Simulation summary

crystal	space group	functional	result
Rb2BeSe2	Ibam	r2SCAN+rVV10	c-axis hole effective mass 0.89 m0; b-axis hole mass mh,b 2.0 m0; a-axis hole mass mh,a 4.3 m0
Cs4S5U	I4, No. 79	r2SCAN+rVV10	mh* (ab plane) 6.7 m0; c-axis hole effective mass 21 m0